Relaxed structures from a DFT study of AlH3(N(CH3)3) adsorbed on Al/Ni-terminated NiAl(110) precovered with 3.2 PF3 per nm²

They can include metastable forms and reference structures, such as a clean host or a free molecule. Learned potentials proposed many of the starting structures, and made any amorphous part.

A slab (Al33C3F9H12NNi32P3), relaxed in rev-vdW-DF2 with the first 32 atoms held:
93
Lattice="9.9787 0 0 -3.3262 9.408 0 0 0 27.5" pbc="T T F"
Ni 0 0 6
Al 2.495 0 6
Ni 4.989 0 6
Al 7.484 0 6
Al -0.832 2.352 6
Ni 1.663 2.352 6
Al 4.158 2.352 6
Ni 6.652 2.352 6
Ni -1.663 4.704 6
Al 0.832 4.704 6
Ni 3.326 4.704 6
Al 5.821 4.704 6
Al -2.495 7.056 6
Ni 0 7.056 6
Al 2.495 7.056 6
Ni 4.989 7.056 6
Al 0.832 1.176 8.037
Ni 3.326 1.176 8.037
Al 5.821 1.176 8.037
Ni 8.316 1.176 8.037
Ni 0 3.528 8.037
Al 2.495 3.528 8.037
Ni 4.989 3.528 8.037
Al 7.484 3.528 8.037
Al -0.832 5.88 8.037
Ni 1.663 5.88 8.037
Al 4.158 5.88 8.037
Ni 6.653 5.88 8.037
Ni -1.663 8.232 8.037
Al 0.832 8.232 8.037
Ni 3.326 8.232 8.037
Al 5.821 8.232 8.037
Ni 4.96 0.005 10.044
Al 4.157 2.346 10.025
Ni 6.682 2.349 10.042
Ni -1.647 4.695 10.01
Ni 3.334 4.718 10.023
Ni 4.993 7.062 10.026
Al 7.5 0.011 10.062
Ni 1.66 2.323 10.068
Al 9.138 2.324 10.064
Al 0.86 4.734 10.052
Al 5.848 4.732 10.066
Al 2.477 7.041 10.071
Al 7.473 7.036 10.116
Ni -0.032 7.059 10.1
Ni -3.315 9.394 10.117
Al -0.843 9.395 10.112
Ni 4.999 3.519 11.906
Ni 0.022 3.556 11.902
Ni 3.349 8.233 11.947
Al 2.517 3.525 12.045
Al 0.768 1.236 12.134
Ni 3.448 1.216 12.118
Al 5.845 1.162 12.062
Al 7.503 3.532 12.061
Al -0.843 5.814 12.099
Al 4.152 5.88 12.068
Al 0.9 8.214 12.085
Al 5.803 8.194 12.104
Ni -1.628 8.13 12.173
Ni 8.276 1.166 12.259
Ni 6.599 5.811 12.322
Ni 1.672 5.855 12.284
H 3.575 1.557 13.625
H -1.695 8 13.751
Al 2.362 0.199 13.928
H 0.972 1.173 13.943
P 8.221 1.351 14.316
P 1.733 5.752 14.333
P 6.451 5.624 14.374
F 5.464 4.556 15.032
F 6.822 1.596 15.07
F 9.009 2.486 15.121
F 2.007 4.371 15.101
F 0.464 6.152 15.239
F 2.782 6.605 15.191
F 8.681 0.151 15.274
F 7.72 5.239 15.267
F 5.996 6.848 15.298
H 4.768 0.711 15.696
H 1.101 8.366 15.799
N 2.714 0.217 15.904
H 3.007 2.321 15.925
H 1.323 1.799 16.23
H -1.2 7.606 16.226
C 0.827 9.354 16.181
C 2.379 1.574 16.426
H -2.52 8.807 16.363
C -1.464 8.607 16.585
H 0.998 9.38 17.27
H 2.573 1.6 17.51
H -1.297 8.666 17.673

A slab (Al33C3F9H12NNi32P3), relaxed in rev-vdW-DF2 with the first 32 atoms held:
93
Lattice="9.9787 0 0 -3.3262 9.408 0 0 0 27.5" pbc="T T F"
Ni 0 0 6
Al 2.495 0 6
Ni 4.989 0 6
Al 7.484 0 6
Al -0.832 2.352 6
Ni 1.663 2.352 6
Al 4.158 2.352 6
Ni 6.652 2.352 6
Ni -1.663 4.704 6
Al 0.832 4.704 6
Ni 3.326 4.704 6
Al 5.821 4.704 6
Al -2.495 7.056 6
Ni 0 7.056 6
Al 2.495 7.056 6
Ni 4.989 7.056 6
Al 0.832 1.176 8.037
Ni 3.326 1.176 8.037
Al 5.821 1.176 8.037
Ni 8.316 1.176 8.037
Ni 0 3.528 8.037
Al 2.495 3.528 8.037
Ni 4.989 3.528 8.037
Al 7.484 3.528 8.037
Al -0.832 5.88 8.037
Ni 1.663 5.88 8.037
Al 4.158 5.88 8.037
Ni 6.653 5.88 8.037
Ni -1.663 8.232 8.037
Al 0.832 8.232 8.037
Ni 3.326 8.232 8.037
Al 5.821 8.232 8.037
Ni 4.961 0.006 10.044
Al 4.157 2.347 10.025
Ni 6.682 2.349 10.042
Ni -1.646 4.694 10.01
Ni 3.335 4.718 10.023
Ni 4.994 7.063 10.026
Al 7.501 0.011 10.063
Ni 1.66 2.322 10.068
Al 9.138 2.324 10.064
Al 0.86 4.734 10.052
Al 5.848 4.732 10.066
Al 2.478 7.041 10.071
Al 7.474 7.036 10.117
Ni -0.031 7.059 10.101
Ni -3.315 9.393 10.117
Al -0.843 9.394 10.112
Ni 5 3.519 11.905
Ni 0.022 3.555 11.902
Ni 3.35 8.233 11.947
Al 2.518 3.524 12.044
Al 0.769 1.236 12.135
Ni 3.45 1.216 12.117
Al 5.846 1.161 12.062
Al 7.503 3.533 12.061
Al -0.843 5.813 12.099
Al 4.152 5.88 12.068
Al 0.901 8.213 12.085
Al 5.804 8.195 12.105
Ni -1.627 8.13 12.175
Ni 8.278 1.167 12.26
Ni 6.599 5.812 12.324
Ni 1.671 5.854 12.283
H 3.576 1.562 13.622
H -1.686 7.999 13.754
Al 2.366 0.2 13.928
H 0.976 1.172 13.946
P 8.222 1.355 14.317
P 1.729 5.747 14.332
P 6.451 5.626 14.376
F 5.458 4.563 15.034
F 6.824 1.614 15.069
F 9.02 2.483 15.122
F 2.005 4.364 15.097
F 0.457 6.141 15.237
F 2.776 6.599 15.194
F 8.669 0.152 15.276
F 7.718 5.233 15.269
F 6.003 6.852 15.3
H 4.793 0.66 15.679
H 1.079 8.326 15.82
N 2.727 0.223 15.902
H 3.072 2.32 15.911
H 1.374 1.842 16.211
H -1.232 7.629 16.237
C 0.833 9.329 16.182
C 2.423 1.592 16.414
H -2.526 8.859 16.365
C -1.475 8.638 16.59
H 1.009 9.374 17.269
H 2.612 1.621 17.499
H -1.308 8.699 17.677

A slab (Al33C3F9H12NNi32P3), relaxed in rev-vdW-DF2 with the first 32 atoms held:
93
Lattice="9.9787 0 0 -3.3262 9.408 0 0 0 27.5" pbc="T T F"
Ni 0 0 6
Al 2.495 0 6
Ni 4.989 0 6
Al 7.484 0 6
Al -0.832 2.352 6
Ni 1.663 2.352 6
Al 4.158 2.352 6
Ni 6.652 2.352 6
Ni -1.663 4.704 6
Al 0.832 4.704 6
Ni 3.326 4.704 6
Al 5.821 4.704 6
Al -2.495 7.056 6
Ni 0 7.056 6
Al 2.495 7.056 6
Ni 4.989 7.056 6
Al 0.832 1.176 8.037
Ni 3.326 1.176 8.037
Al 5.821 1.176 8.037
Ni 8.316 1.176 8.037
Ni 0 3.528 8.037
Al 2.495 3.528 8.037
Ni 4.989 3.528 8.037
Al 7.484 3.528 8.037
Al -0.832 5.88 8.037
Ni 1.663 5.88 8.037
Al 4.158 5.88 8.037
Ni 6.653 5.88 8.037
Ni -1.663 8.232 8.037
Al 0.832 8.232 8.037
Ni 3.326 8.232 8.037
Al 5.821 8.232 8.037
Ni -1.649 4.691 9.989
Al 0.867 4.734 10.048
Al -2.486 7.067 10.041
Ni 4.984 7.051 9.988
Ni 0.009 0.009 10.133
Ni 4.961 0.01 10.055
Al 7.495 0.012 10.055
Ni 1.678 2.335 10.068
Ni 6.67 2.349 10.099
Al 9.14 2.328 10.06
Al 4.175 2.361 10.091
Ni 3.337 4.702 10.082
Al 5.813 4.675 10.056
Al 2.477 7.035 10.064
Ni -0.018 7.066 10.093
Al -0.839 9.405 10.108
Ni 0.039 3.56 11.907
Ni 6.663 5.857 11.925
Ni 3.34 8.229 11.941
Ni 3.411 1.158 12.15
Al 5.822 1.153 12.077
Al 0.764 1.25 12.137
Al 2.529 3.494 12.07
Al 7.573 3.551 12.078
Al -0.849 5.812 12.082
Al 4.186 5.937 12.077
Ni -1.648 8.108 12.143
Al 0.896 8.189 12.088
Al 5.809 8.158 12.073
Ni 8.266 1.137 12.223
Ni 5.074 3.594 12.249
Ni 1.693 5.834 12.266
H 3.521 1.34 13.708
H -1.851 7.91 13.682
Al 2.261 0.108 13.95
H 0.912 1.129 13.941
P 8.184 0.984 14.279
P 5.295 3.908 14.282
P 1.557 5.628 14.305
F 6.774 0.932 15.047
F 6.743 3.92 14.969
F 4.822 5.279 14.96
F 5.454 9.099 15.039
F 1.952 4.268 15.065
F 0.143 5.783 15.067
F 8.849 2.042 15.277
F 2.35 6.59 15.311
F 4.626 2.97 15.406
H 0.982 8.299 15.808
H 4.491 0.666 15.918
N -0.845 9.386 15.946
H 2.538 2.096 16.141
H -1.26 7.302 16.067
H -2.686 8.367 16.25
C 0.598 9.21 16.279
H 0.922 1.365 16.368
C -1.626 8.24 16.497
C 1.993 1.246 16.565
H 0.711 9.125 17.372
H -1.503 8.216 17.592
H 2.17 1.203 17.653

A slab (Al33C3F9H12NNi32P3), relaxed in rev-vdW-DF2 with the first 32 atoms held:
93
Lattice="9.9787 0 0 -3.3262 9.408 0 0 0 27.5" pbc="T T F"
Ni 0 0 6
Al 2.495 0 6
Ni 4.989 0 6
Al 7.484 0 6
Al -0.832 2.352 6
Ni 1.663 2.352 6
Al 4.158 2.352 6
Ni 6.652 2.352 6
Ni -1.663 4.704 6
Al 0.832 4.704 6
Ni 3.326 4.704 6
Al 5.821 4.704 6
Al -2.495 7.056 6
Ni 0 7.056 6
Al 2.495 7.056 6
Ni 4.989 7.056 6
Al 0.832 1.176 8.037
Ni 3.326 1.176 8.037
Al 5.821 1.176 8.037
Ni 8.316 1.176 8.037
Ni 0 3.528 8.037
Al 2.495 3.528 8.037
Ni 4.989 3.528 8.037
Al 7.484 3.528 8.037
Al -0.832 5.88 8.037
Ni 1.663 5.88 8.037
Al 4.158 5.88 8.037
Ni 6.653 5.88 8.037
Ni -1.663 8.232 8.037
Al 0.832 8.232 8.037
Ni 3.326 8.232 8.037
Al 5.821 8.232 8.037
Ni -0.011 0.03 10.041
Ni 4.999 0.006 10.012
Ni 1.66 2.372 10.026
Ni 4.991 7.021 10.045
Ni 0.009 7.071 10.035
Al 7.473 7.053 10.025
Al 2.512 0.043 10.069
Al 7.488 0.016 10.057
Al 4.145 2.34 10.125
Al 9.128 2.337 10.066
Ni 6.638 2.353 10.117
Al 0.85 4.745 10.056
Ni 3.346 4.67 10.073
Al 5.811 4.684 10.11
Ni 8.284 4.688 10.062
Al 2.477 7.033 10.07
Ni 0.019 3.568 11.908
Ni -1.683 8.249 11.902
Ni 3.306 8.253 11.938
Al -0.869 5.901 12.038
Al 5.798 8.24 12.044
Al 0.81 1.21 12.069
Al 5.773 1.152 12.097
Al 2.438 3.535 12.11
Al 7.575 3.478 12.14
Al 4.085 5.929 12.082
Ni 6.621 5.992 12.108
Al 0.816 8.264 12.067
Ni 8.303 1.115 12.249
Ni 4.909 3.541 12.192
Ni 3.254 1.149 12.336
Ni 1.595 5.921 12.301
H 6.784 6.303 13.618
H 4.818 3.439 13.778
Al 6.103 4.634 13.949
H 7.508 3.69 13.981
P 8.366 0.971 14.305
P 1.365 6.039 14.34
P 3.112 0.975 14.39
F -0.037 6.433 15.025
F 5.553 9.032 15.021
F 1.908 0.173 15.065
F 4.261 0.27 15.246
F 7.027 1.078 15.179
F 9.222 1.958 15.226
F 2.235 7.044 15.229
F 2.998 2.259 15.348
F 1.609 4.761 15.274
H 4.713 6.663 15.614
H 7.161 6.764 15.821
N 5.987 4.989 15.917
H 3.874 5.108 15.937
H 8.085 5.259 16.106
C 4.732 5.736 16.201
H 5.138 3.084 16.332
C 7.162 5.8 16.346
H 6.919 3.169 16.487
C 5.979 3.702 16.669
H 4.683 5.987 17.273
H 7.106 5.973 17.433
H 5.874 3.912 17.746

A slab (Al33C3F9H12NNi32P3), relaxed in rev-vdW-DF2 with the first 32 atoms held:
93
Lattice="9.9787 0 0 -3.3262 9.408 0 0 0 27.5" pbc="T T F"
Ni 0 0 6
Al 2.495 0 6
Ni 4.989 0 6
Al 7.484 0 6
Al -0.832 2.352 6
Ni 1.663 2.352 6
Al 4.158 2.352 6
Ni 6.652 2.352 6
Ni -1.663 4.704 6
Al 0.832 4.704 6
Ni 3.326 4.704 6
Al 5.821 4.704 6
Al -2.495 7.056 6
Ni 0 7.056 6
Al 2.495 7.056 6
Ni 4.989 7.056 6
Al 0.832 1.176 8.037
Ni 3.326 1.176 8.037
Al 5.821 1.176 8.037
Ni 8.316 1.176 8.037
Ni 0 3.528 8.037
Al 2.495 3.528 8.037
Ni 4.989 3.528 8.037
Al 7.484 3.528 8.037
Al -0.832 5.88 8.037
Ni 1.663 5.88 8.037
Al 4.158 5.88 8.037
Ni 6.653 5.88 8.037
Ni -1.663 8.232 8.037
Al 0.832 8.232 8.037
Ni 3.326 8.232 8.037
Al 5.821 8.232 8.037
Ni -0.011 0.03 10.039
Ni 4.997 0.005 10.011
Ni 1.658 2.371 10.028
Ni 4.99 7.023 10.047
Ni 0.008 7.072 10.034
Al 7.472 7.055 10.024
Al 2.511 0.044 10.07
Al 7.486 0.017 10.058
Al 4.144 2.34 10.125
Al 9.126 2.338 10.066
Ni 6.637 2.353 10.12
Al 0.85 4.744 10.055
Ni 3.345 4.671 10.074
Al 5.81 4.685 10.108
Ni 8.283 4.689 10.06
Al 2.476 7.033 10.07
Ni 0.018 3.568 11.908
Ni -1.685 8.253 11.904
Ni 3.302 8.253 11.94
Al -0.872 5.904 12.033
Al 5.795 8.245 12.044
Al 0.801 1.211 12.072
Al 5.765 1.153 12.097
Al 2.44 3.533 12.109
Al 7.575 3.482 12.141
Al 4.083 5.931 12.085
Ni 6.618 5.997 12.105
Al 0.814 8.262 12.07
Ni 4.914 3.545 12.189
Ni 3.247 1.149 12.339
Ni 8.292 1.119 12.251
Ni 1.592 5.918 12.299
H 6.8 6.307 13.612
H 4.838 3.429 13.774
Al 6.105 4.644 13.949
H 7.512 3.705 13.983
P 8.316 0.97 14.308
P 1.329 5.992 14.336
P 3.1 0.969 14.393
F -0.087 6.367 15.004
F 5.484 9.026 15.03
F 1.828 0.275 15.066
F 4.18 0.146 15.232
F 6.961 1.083 15.158
F 9.16 1.951 15.247
F 1.561 4.695 15.249
F 2.177 6.982 15.261
F 3.11 2.245 15.369
H 4.603 6.605 15.592
H 7.033 6.844 15.821
H 3.845 5.005 15.897
N 5.962 5.005 15.915
H 8.037 5.398 16.138
C 4.662 5.679 16.177
H 5.222 3.054 16.331
C 7.08 5.887 16.355
H 6.994 3.247 16.505
C 6.021 3.723 16.673
H 4.58 5.924 17.249
H 6.993 6.066 17.439
H 5.891 3.932 17.747

A slab (Al33C3F9H12NNi32P3), relaxed in rev-vdW-DF2 with the first 32 atoms held:
93
Lattice="9.9787 0 0 -3.3262 9.408 0 0 0 27.5" pbc="T T F"
Ni 0 0 6
Al 2.495 0 6
Ni 4.989 0 6
Al 7.484 0 6
Al -0.832 2.352 6
Ni 1.663 2.352 6
Al 4.158 2.352 6
Ni 6.652 2.352 6
Ni -1.663 4.704 6
Al 0.832 4.704 6
Ni 3.326 4.704 6
Al 5.821 4.704 6
Al -2.495 7.056 6
Ni 0 7.056 6
Al 2.495 7.056 6
Ni 4.989 7.056 6
Al 0.832 1.176 8.037
Ni 3.326 1.176 8.037
Al 5.821 1.176 8.037
Ni 8.316 1.176 8.037
Ni 0 3.528 8.037
Al 2.495 3.528 8.037
Ni 4.989 3.528 8.037
Al 7.484 3.528 8.037
Al -0.832 5.88 8.037
Ni 1.663 5.88 8.037
Al 4.158 5.88 8.037
Ni 6.653 5.88 8.037
Ni -1.663 8.232 8.037
Al 0.832 8.232 8.037
Ni 3.326 8.232 8.037
Al 5.821 8.232 8.037
Al 2.506 0.002 10.01
Ni 5.022 0.03 10.05
Ni 1.66 2.361 9.983
Ni 8.284 4.683 10.041
Ni 0.011 7.045 10.043
Ni 4.981 7.055 10.021
Al 7.504 0.028 10.085
Ni 9.966 0.012 10.058
Al 9.123 2.334 10.068
Al 4.172 2.38 10.065
Ni 6.638 2.35 10.117
Al 0.834 4.721 10.062
Ni 3.337 4.706 10.107
Al 5.816 4.715 10.129
Al 2.475 7.032 10.065
Al 7.463 7.032 10.077
Ni 3.327 1.172 11.944
Ni -0.026 3.521 11.935
Ni 3.317 8.209 11.927
Ni -1.627 8.271 11.915
Al -0.849 5.879 12.049
Al 0.911 1.187 12.075
Al 2.423 3.49 12.072
Al 7.467 3.543 12.123
Al 4.161 5.922 12.109
Al 5.812 8.225 12.062
Al 0.821 8.267 12.082
Al 5.845 1.131 12.228
Ni 8.417 1.182 12.247
Ni 4.884 3.531 12.172
Ni 1.626 5.883 12.238
Ni 6.686 5.927 12.326
H 4.249 4.053 13.493
H 5.831 1.106 14.034
P 8.697 1.139 14.305
P 1.431 5.897 14.29
Al 5.138 2.624 14.39
P 6.865 6.197 14.381
H 2.878 0.451 14.579
F 0.185 0.905 14.916
F -2.599 7.597 14.944
F 0.594 7.032 15.047
H 2.103 2.719 15.056
F 0.742 4.691 15.074
F 8.396 2.416 15.2
F 2.712 6.003 15.241
F 7.968 0.082 15.252
F 7.853 5.317 15.257
F 5.599 6.097 15.337
H 6.045 3.445 15.39
C 3.421 0.477 15.534
H 0.973 9.235 15.465
N 3.874 1.861 15.819
C 2.697 2.746 15.978
H 3.032 3.771 16.178
H 2.759 0.122 16.341
H 2.065 2.397 16.812
H 5.544 1.22 16.966
C 4.648 1.843 17.092
H 4.958 2.861 17.352
H 4.016 1.421 17.89

A slab (Al32F9Ni32P3), relaxed in rev-vdW-DF2 with the first 32 atoms held:
76
Lattice="9.9787 0 0 -3.3262 9.408 0 0 0 27.5" pbc="T T F"
Ni 0 0 6
Al 2.495 0 6
Ni 4.989 0 6
Al 7.484 0 6
Al -0.832 2.352 6
Ni 1.663 2.352 6
Al 4.158 2.352 6
Ni 6.652 2.352 6
Ni -1.663 4.704 6
Al 0.832 4.704 6
Ni 3.326 4.704 6
Al 5.821 4.704 6
Al -2.495 7.056 6
Ni 0 7.056 6
Al 2.495 7.056 6
Ni 4.989 7.056 6
Al 0.832 1.176 8.037
Ni 3.326 1.176 8.037
Al 5.821 1.176 8.037
Ni 8.316 1.176 8.037
Ni 0 3.528 8.037
Al 2.495 3.528 8.037
Ni 4.989 3.528 8.037
Al 7.484 3.528 8.037
Al -0.832 5.88 8.037
Ni 1.663 5.88 8.037
Al 4.158 5.88 8.037
Ni 6.653 5.88 8.037
Ni -1.663 8.232 8.037
Al 0.832 8.232 8.037
Ni 3.326 8.232 8.037
Al 5.821 8.232 8.037
Al 2.498 0.004 10.036
Al 4.156 2.349 10.035
Ni 1.652 2.362 10.021
Ni 8.31 4.709 10.049
Ni 4.995 7.053 10.049
Ni 1.676 9.401 10.021
Al 7.498 0.019 10.083
Ni 9.973 0.012 10.056
Ni 6.659 2.34 10.057
Al 9.132 2.332 10.08
Al 0.844 4.723 10.083
Ni 3.313 4.706 10.057
Al 5.829 4.715 10.08
Al 2.481 7.035 10.08
Al 7.474 7.043 10.081
Ni 0.013 7.055 10.056
Ni -0.006 3.522 11.945
Ni 3.323 8.225 11.945
Ni 3.329 1.179 11.974
Ni 4.965 3.494 11.954
Ni -1.644 8.26 11.953
Al 0.878 1.183 12.135
Al 5.783 1.169 12.142
Al 2.5 3.49 12.142
Al 7.475 3.529 12.085
Al -0.826 5.886 12.087
Al 4.161 5.872 12.085
Al 5.824 8.24 12.087
Al 0.822 8.278 12.135
Ni 8.318 1.177 12.257
Ni 1.663 5.882 12.257
Ni 6.652 5.88 12.261
P 8.346 1.219 14.339
P 1.692 5.921 14.339
P 6.68 5.92 14.343
F -0.286 0.93 15.124
F 7.963 2.555 15.105
F -1.916 5.822 15.115
F 3.079 5.999 15.106
F 0.976 7.098 15.124
F 6.122 7.189 15.115
F 7.417 0.246 15.171
F 1.078 4.723 15.17
F 5.908 4.824 15.176
